{"compound": "Ga₅AlP₂Sb₄", "space_group": "P3m1", "method": "r²SCAN50", "atomic volume [Å3/atom]": 25}
{"compound": "GeSi5N8", "space_group": "F-43m", "method": "DFT-PBEsol", "calculated bandgap energy [eV]": 3.4}
{"compound": "BeCdSeTe", "space_group": "I2₁2₁2₁", "method": "DFT-PBEsol", "remark": "without LO-TO splitting", "highest-frequency Γ mode without LO–TO splitting [cm-1]": 479}
{"compound": "Nb₄MoC₂N₃", "space_group": "P6̄m2", "method": "HSEsol", "calculated bandgap energy [eV]": 0.0}
{"compound": "BaY₂Se₃", "space_group": "P3̄m1", "system": "on the lattice of BaLa2Se3", "method": "MACE-MPA-0 (machine-learned potential)", "min. optical phonon freq. at Γ (imag. as negative) [cm-1]": 58.98}
{"compound": "molybdenum diphosphide", "space_group": "C2/m", "system": "-1.5% biaxial strain in the (001) plane", "method": "DFT-r2SCAN", "distance from phosphorus to the furthest atom in its first coordination sphere [angstrom]": 2.722, "strain along the (001) plane normal [%]": 0.923}
{"compound": "Li2GeMoN4", "space_group": "I-4", "method": "DFT-HSE06", "calculated bandgap energy [eV]": 2.8}
{"compound": "RuPtAl2", "space_group": "Pmmm", "method": "r²SCAN+SOC", "atomic volume [Å3/atom]": 14}